Relaxed structures from a DFT study of these cases:
- an O vacancy with added F near the interface of amorphous Al2O3 on amorphous SiO2
- an O vacancy near the interface of amorphous Al2O3 on amorphous SiO2

They can include metastable forms and reference structures, such as a clean host or a free molecule. Learned potentials proposed many of the starting structures, and made any amorphous part.

A periodic cell (Al52FO147Si35, charge -1), relaxed in HSE06:
235
Lattice="11 0 0 0 11 0 0 0 24.3453" pbc="T T T"
Al 5.69 1.247 0.073
Al 2.379 2.71 0.12
Al 2.174 8.7 0.132
F 3.23 1.184 0.153
O 0.782 2.019 0.235
Si 6.905 7.455 0.33
O 3.886 9.247 0.262
Al 5.796 3.826 0.446
Si 8.661 5.224 0.419
O 2.934 6.099 0.363
Al 0.183 0.379 0.844
Al 10.352 2.917 0.75
O 1.725 10.306 0.838
O 7.507 4.315 1.14
Al 9.69 7.808 1.165
O 9.61 1.431 1.303
O 5.926 6.715 1.322
O 7.968 8.385 1.263
Al 3.479 10.692 1.362
O 9.431 6.075 1.622
O 5.047 0.509 1.675
O 1.864 8.011 1.72
O 2.664 3.278 1.786
Al 2.401 6.399 1.967
O 5.355 4.181 2.187
O 10.833 3.606 2.317
O 10.486 8.58 2.47
O 0.332 0.003 2.649
Al 8.462 1.279 2.602
Al 1.212 9.397 2.686
O 7.411 10.891 2.773
Al 4.029 3.417 2.877
Al 10.267 5.212 2.941
O 1.234 5.465 2.936
Al 7.347 9.141 2.85
Al 7.068 4.217 2.976
Al 5.417 6.843 2.971
O 2.991 10.206 3.034
O 7.074 2.346 3.067
Al 1.44 3.632 3.088
Al 5.859 0.972 3.216
O 3.659 6.503 3.25
O 5.823 8.485 3.297
O 8.715 4.481 3.679
O 4.419 2.044 3.86
O 6.308 5.632 4.01
Al 0.188 0.97 4.062
O 9.464 1.43 4.062
O 1.543 2.095 4.061
O 8.432 8.504 4.073
O 2.946 4.069 4.218
Al 10.204 8.091 4.228
O 10.18 6.345 4.278
O 0.952 8.699 4.396
Al 3.83 10.345 4.56
O 5.506 10.912 4.655
Al 3.006 5.797 4.753
Al 3.09 2.274 5.091
Al 9.1 5.272 5.305
Al 9.279 2.425 5.493
O 10.762 3.341 5.466
O 3.52 8.861 5.517
O 0.163 10.955 5.547
O 2.937 0.515 5.634
Al 7.848 8.273 5.747
Al 6.174 5.989 5.797
Al 1.827 8.399 5.847
O 4.331 5.723 5.854
O 7.98 6.466 5.996
O 1.931 6.643 6.04
O 8.3 3.752 6.092
O 7.912 10.08 6.119
Al 6.446 0.098 6.187
O 6.068 7.76 6.23
O 9.823 8.406 6.184
Al 9.627 10.449 6.471
Al 1.54 0.155 6.629
O 6.526 1.734 6.605
O 3.405 3.039 6.698
O 10.263 5.554 6.698
O 9.391 1.271 6.808
Al 4.675 8.62 6.819
Al 10.868 3.983 7.055
O 6.033 4.662 7.079
Al 7.046 3.237 7.178
O 5.537 10.077 7.239
Al 4.271 4.602 7.3
O 1.658 9.497 7.321
Al 9.77 6.993 7.565
O 1.214 1.481 7.729
O 1.446 4.29 7.691
Al 1.759 6.006 7.75
O 10.081 10.506 8.208
Al 10.442 1.343 8.347
Al 2.412 2.866 8.261
O 3.427 5.899 8.343
O 10.063 3.147 8.408
O 0.417 6.991 8.452
O 8.732 8.146 8.537
O 3.964 8.767 8.476
O 8.666 5.72 8.75
O 7.296 3.333 8.982
O 4.185 3.651 8.983
Al 2.391 9.373 8.986
Al 5.669 9.617 8.965
Al 8.891 9.735 9.239
O 7.275 10.4 9.317
Al 8.914 4.085 9.37
Al 7.709 7.024 9.412
O 6.183 7.939 9.64
O 5.011 0.116 9.706
Al 5.762 3.668 9.853
O 2.373 10.853 9.943
O 1.864 2.753 9.952
Al 3.636 5.356 10.133
O 10.779 1.05 10.189
O 1.693 5.462 10.246
Al 0.629 6.884 10.229
O 1.851 8.216 10.294
O 5.551 5.304 10.409
Al 6.618 0.64 10.509
Al 1.534 1.244 10.796
O 8.238 1.23 10.918
O 9.723 4.17 10.914
O 9.469 9.885 10.852
O 5.87 2.407 11.11
O 7.74 6.749 11.145
O 3.958 6.891 11.108
Al 3.972 10.82 11.08
Si 9.598 0.431 11.213
Al 5.814 6.976 11.224
O 10.281 7.256 11.201
Al 1.476 3.963 11.316
Si 2.879 7.988 11.611
O 3.291 4.15 11.689
O 3.622 9.335 11.877
O 5.766 10.897 11.929
O 3.062 1.008 12.012
O 0.9 2.351 12.202
Si 9.011 7.072 12.158
O 7.554 3.961 12.27
Si 9.131 4.286 12.414
Si 6.399 2.934 12.608
O 10.12 0.635 12.727
O 0.892 4.918 12.685
O 1.964 7.362 12.763
O 5.968 7.721 12.817
O 9.217 5.751 13.062
O 8.525 8.23 13.173
Si 10.749 2.005 13.329
O 5.279 3.833 13.347
Si 3.681 4.016 13.278
O 9.704 3.199 13.43
Si 6.035 0.214 13.492
O 6.811 1.653 13.508
Si 3.191 1.101 13.647
Si 1.655 5.979 13.589
Si 7.027 8.376 13.832
O 3.069 2.679 13.982
O 3.096 5.316 14.043
O 6.815 9.982 14.131
O 4.59 0.486 14.157
O 2.051 0.179 14.308
O 0.762 6.432 14.827
O 0.135 1.73 14.866
O 6.984 7.706 15.305
Si 1.085 0.614 15.536
O 0.283 10.388 16.161
Si 0.126 6.502 16.287
O 9.946 5.419 16.509
O 10.508 7.974 16.538
O 2.02 1.284 16.643
Si 6.927 7.794 16.916
O 1.29 6.192 17.345
O 7.166 9.373 17.347
Si 10.794 9.358 17.309
O 5.519 7.184 17.421
O 8.239 1.145 17.536
O 7.941 6.709 17.553
O 1.842 3.641 17.681
Si 8.965 5.496 17.802
O 8.339 3.981 17.938
O 3.246 8.106 17.948
Si 2.051 2.092 18.022
O 9.52 9.948 18.075
Si 8.042 10.569 18.079
Si 1.969 5.116 18.32
O 3.534 5.535 18.409
Si 4.302 6.976 18.434
Si 8.137 2.477 18.532
O 0.861 9.1 18.469
O 3.477 1.866 18.747
O 0.937 1.45 19.025
Si 2.341 8.899 19.013
O 9.823 6.011 19.085
O 6.643 2.313 19.155
O 3.008 10.335 19.185
O 7.381 10.814 19.54
O 1.153 5.069 19.721
O 9.188 2.291 19.776
Si 3.531 0.682 19.858
O 4.739 7.209 19.985
Si 6.492 1.036 20.159
O 5.016 0.472 20.318
Si 10.731 5.555 20.357
O 2.356 8.04 20.385
Si 0.972 1.268 20.654
O 2.524 1.059 21.076
O 9.723 4.502 21.068
O 0.052 0.085 21.196
Si 9.806 2.918 21.154
Si 3.683 7.528 21.2
O 0.394 2.626 21.272
O 6.856 1.578 21.617
O 0.129 6.511 21.563
O 10.19 8.8 21.835
O 4.262 8.789 22.03
O 3.439 6.226 22.105
O 8.575 10.765 22.163
Si 10.117 10.328 22.296
O 9.142 2.289 22.478
Si 0.109 7.729 22.606
Si 7.98 1.162 22.694
O 1.589 8.267 22.953
O 2.729 3.902 23.315
Si 4.96 9.403 23.337
O 5.25 10.948 23.298
Si 3.567 5.288 23.441
O 6.24 8.458 23.634
O 5.12 4.959 23.68
O 10.536 10.528 23.824
O 7.889 6.377 23.924
O 10.458 7.449 24.044
O 7.432 1.161 24.181
O 9.744 4.24 24.166

A periodic cell (Al52FO147Si35, charge -1), relaxed in HSE06:
235
Lattice="11 0 0 0 11 0 0 0 24.3453" pbc="T T T"
Al 5.652 1.061 0.049
Al 2.158 8.703 0.145
Al 2.601 2.387 0.198
F 5.404 2.818 0.156
O 0.854 1.953 0.264
Si 6.95 7.399 0.328
O 3.835 9.302 0.25
Si 8.769 5.212 0.435
O 2.881 6.016 0.36
Al 5.851 4.592 0.616
Al 10.478 2.917 0.753
O 1.634 10.258 0.844
Al 0.158 0.369 0.853
O 7.575 4.357 1.188
Al 9.745 7.797 1.166
O 9.618 1.48 1.289
O 6.006 6.471 1.28
O 7.992 8.31 1.26
Al 3.382 10.931 1.279
O 9.516 6.063 1.641
O 5.14 0.485 1.658
O 1.87 7.979 1.729
O 2.721 3.321 1.808
Al 2.412 6.368 1.972
O 10.905 3.631 2.321
O 5.399 4.225 2.289
O 10.493 8.598 2.468
Al 8.513 1.285 2.61
O 0.304 0.014 2.667
Al 1.241 9.428 2.657
Al 7.387 9.131 2.829
O 7.478 10.878 2.763
Al 4.067 3.389 2.895
Al 7.149 4.175 3.045
Al 10.332 5.208 2.989
Al 5.462 6.763 2.973
O 2.985 10.277 2.987
O 7.111 2.333 3.083
Al 1.507 3.618 3.094
O 1.3 5.47 3.058
O 5.86 8.417 3.108
Al 5.908 0.942 3.208
O 3.711 6.461 3.223
O 8.787 4.455 3.714
O 4.466 2.008 3.862
O 6.403 5.635 4.045
Al 0.213 0.982 4.077
O 9.49 1.448 4.079
O 1.578 2.092 4.078
O 8.436 8.494 4.077
Al 10.225 8.114 4.227
O 3.012 4.038 4.254
O 10.184 6.368 4.295
O 0.971 8.718 4.382
Al 3.824 10.375 4.512
O 5.539 10.857 4.625
Al 3.006 5.783 4.732
Al 3.13 2.275 5.104
Al 9.122 5.287 5.334
Al 9.303 2.434 5.513
O 10.795 3.327 5.492
O 3.539 8.881 5.476
O 2.973 0.52 5.643
O 0.186 10.969 5.561
O 4.349 5.736 5.837
Al 6.197 6.006 5.819
Al 7.885 8.288 5.761
Al 1.851 8.409 5.827
O 1.952 6.654 6.032
O 8.318 3.764 6.106
O 8.015 6.485 6.058
O 7.938 10.093 6.116
Al 6.465 0.1 6.166
O 6.084 7.789 6.176
O 9.844 8.424 6.181
Al 9.653 10.46 6.479
Al 1.57 0.163 6.634
O 6.539 1.745 6.558
O 3.44 3.035 6.715
O 10.297 5.552 6.708
O 9.403 1.277 6.826
Al 4.691 8.649 6.784
Al 10.901 3.98 7.072
O 6.045 4.673 7.086
Al 7.052 3.237 7.174
O 5.564 10.09 7.232
Al 4.281 4.617 7.295
O 1.685 9.499 7.31
Al 9.777 6.989 7.567
O 1.238 1.485 7.736
O 1.481 4.297 7.695
Al 1.775 6.02 7.743
O 10.104 10.506 8.215
Al 2.44 2.87 8.271
O 3.443 5.912 8.338
Al 10.465 1.345 8.355
O 10.088 3.149 8.421
O 3.986 8.773 8.45
O 0.428 6.994 8.454
O 8.745 8.149 8.534
O 8.683 5.719 8.757
O 7.305 3.326 8.976
O 4.195 3.667 8.995
Al 2.413 9.371 8.976
Al 5.686 9.617 8.956
Al 8.909 9.736 9.241
O 7.292 10.4 9.316
Al 8.924 4.082 9.37
Al 7.727 7.026 9.416
O 6.199 7.938 9.633
O 5.027 0.113 9.704
Al 5.776 3.67 9.858
O 2.391 10.851 9.938
O 1.881 2.751 9.957
Al 3.651 5.356 10.127
O 10.795 1.047 10.195
O 1.708 5.462 10.246
Al 0.643 6.885 10.231
O 1.871 8.216 10.285
O 5.572 5.307 10.411
Al 6.633 0.637 10.511
Al 1.55 1.241 10.799
O 8.252 1.23 10.919
O 9.72 4.165 10.918
O 9.48 9.883 10.856
O 5.882 2.408 11.114
O 7.755 6.759 11.149
O 3.974 6.891 11.101
Al 3.987 10.819 11.078
Si 9.611 0.43 11.217
Al 5.828 6.978 11.221
O 10.297 7.258 11.209
Al 1.492 3.962 11.315
Si 2.894 7.987 11.604
O 3.303 4.151 11.695
O 3.636 9.333 11.874
O 5.777 10.898 11.93
O 3.072 1.004 12.011
O 0.912 2.35 12.203
Si 9.025 7.074 12.166
O 7.558 3.964 12.287
Si 9.136 4.285 12.419
Si 6.404 2.934 12.617
O 10.13 0.634 12.731
O 0.896 4.917 12.677
O 1.978 7.358 12.752
O 5.973 7.724 12.812
O 9.228 5.75 13.065
O 8.529 8.222 13.191
Si 10.761 2.006 13.33
Si 3.684 4.013 13.286
O 9.714 3.199 13.433
O 5.282 3.829 13.358
Si 6.042 0.212 13.494
O 6.815 1.651 13.514
Si 3.195 1.095 13.647
Si 1.656 5.979 13.581
Si 7.026 8.373 13.837
O 3.072 2.672 13.986
O 3.09 5.311 14.05
O 6.822 9.98 14.133
O 4.594 0.48 14.158
O 2.054 0.167 14.299
O 0.746 6.447 14.801
O 0.147 1.729 14.865
O 6.947 7.702 15.309
Si 1.078 0.591 15.525
O 0.256 10.368 16.129
Si 0.1 6.489 16.258
O 9.908 5.415 16.459
O 10.491 7.958 16.535
O 2.009 1.231 16.653
Si 6.894 7.784 16.922
O 1.259 6.142 17.307
Si 10.775 9.349 17.292
O 5.496 7.168 17.449
O 7.136 9.362 17.354
O 8.219 1.132 17.514
O 7.918 6.7 17.542
O 1.758 3.583 17.685
Si 8.942 5.483 17.764
O 8.311 3.97 17.895
Si 2.002 2.041 18.031
O 3.2 8.037 17.954
O 9.499 9.938 18.058
Si 8.022 10.561 18.07
Si 1.934 5.069 18.285
O 3.509 5.46 18.334
Si 4.26 6.907 18.428
Si 8.112 2.47 18.5
O 0.848 9.108 18.451
O 3.429 1.851 18.765
O 0.901 1.367 19.028
O 9.814 5.987 19.041
Si 2.322 8.874 19.005
O 6.613 2.307 19.115
O 3.032 10.294 19.152
O 7.369 10.821 19.534
O 9.162 2.303 19.745
O 1.148 5.075 19.703
Si 3.505 0.646 19.852
O 4.644 7.084 20
Si 6.465 1.043 20.135
O 4.997 0.464 20.307
Si 10.72 5.56 20.323
O 2.303 8.042 20.39
Si 0.937 1.223 20.664
O 2.487 0.979 21.074
Si 9.796 2.923 21.12
O 9.725 4.509 21.05
O 0.379 2.613 21.231
Si 3.58 7.418 21.206
O 10.996 0.08 21.251
O 0.097 6.548 21.509
O 6.818 1.619 21.584
O 10.113 8.801 21.871
O 3.207 6.107 22.061
O 4.241 8.616 22.071
O 8.508 10.792 22.189
Si 10.043 10.328 22.338
O 9.116 2.314 22.445
Si 0.074 7.729 22.592
Si 7.936 1.217 22.671
O 1.542 8.273 22.969
O 5.28 10.851 23.201
Si 4.906 9.321 23.344
O 2.817 3.72 23.409
Si 3.46 5.195 23.408
O 5.071 5.139 23.556
O 6.188 8.392 23.718
O 7.912 6.306 23.921
O 10.432 10.502 23.875
O 10.422 7.38 24.018
O 7.355 1.26 24.147
O 9.817 4.216 24.167
